Task: estimate the r²SCAN result for the (103) surface of Ag2ZnSnS4 in I-42m.
Answer: surface energy 0.48 J m-2

Q: What does r²SCAN give for VGe2 in P6222?
A: The theoretical density is 7.52 g/cm³, the signed distance to the hull of all other phases (positive above) is 95 meV atom⁻¹, the E_coh is 4.27 eV atom⁻¹ and the DOS at E_F is 0.38 per eV per atom.